| formula | space group | theory | computed DD-RSH-CAM E_g(min. direct) − E_g(fundamental) [eV] |
|---|---|---|---|
| MgSiO3 (magnesium metasilicate) | C2/m, monoclinic | DD-RSH-CAM | 0.30 |
| K2O (dipotassium monoxide) | Fd-3m, cubic | DD-RSH-CAM | 0.00 |
| KClO3 | P-6 | DD-RSH-CAM | 0.04 |